Formula & Symmetry & System & Theory & Substitution energy [eV] \\
\hline
ScPt2Ag & I4/mmm & Zr substituting for Sc, 1 in 8 & GGA-PBEsol & 0.04 \\
ZrV2B2 & I4/mmm & Mo_V, substitution level 1/10 & N12 & 0.15 \\